Computed values

With r2SCAN+rVV10, we obtain for Cs2Li2PaS4 (space group C2/m, monoclinic) a net magnetic moment of 0.00 μB/atom. With r2SCAN+U, we obtain for Cr2SiO4 (space group Fddd, orthorhombic) a net magnetic moment of 0.00 μB/atom. With r2SCAN+U+rVV10, we obtain for Na4LiVI8 (space group Cmmm, orthorhombic) a net magnetic moment of 0.00 μB/atom. Calculations on La2Pa2Se7 (space group Imm2) with r2SCAN+rVV10 yield a net magnetic moment of 0.18 μB/atom. With r2SCAN+U, we obtain for Li4CrNbO6 (space group C2, monoclinic) a net magnetic moment of 0.00 μB/atom. Calculations on Na2TcCl2F4 (space group C2/m) with DFT (r2SCAN) yield a net magnetic moment of 0.33 μB/atom. Calculations on lacunar spinel AlV4S8 (space group F-43m, cubic) with DFT (r2SCAN) yield a net magnetic moment of 0.38 μB/atom. Calculations on Ni4PdAu (space group F-43m, cubic) with DFT (r2SCAN) yield a net magnetic moment of 0.42 μB/atom. With r2SCAN+rVV10, we obtain for Np2H2BrCl3 (space group Pm, monoclinic) a net magnetic moment of 0.00 μB/atom. With DFT (r2SCAN), we obtain for NaCl-type NpP a net magnetic moment of 1.94 μB/atom. With DFT (r2SCAN), we obtain for CaCo2GeP (space group I4mm, tetragonal) a net magnetic moment of 0.00 μB/atom. With r2SCAN+U, we obtain for K3SrNi2F9 (space group P-3m1, trigonal) a net magnetic moment of 0.00 μB/atom. With DFT (r2SCAN), we obtain for Sc2MoAl3 (space group R-3m) a net magnetic moment of 0.00 μB/atom. Calculations on NbNi15Cu4 (space group P4/mmm, tetragonal) with DFT (r2SCAN) yield a net magnetic moment of 0.32 μB/atom. With r2SCAN+U, we obtain for Na3Tl2NiO6 (space group C2/m) a net magnetic moment of 0.00 μB/atom. With r2SCAN+U, we obtain for Ba3Ni2NpO9 (space group P-3m1) a net magnetic moment of 0.20 μB/atom.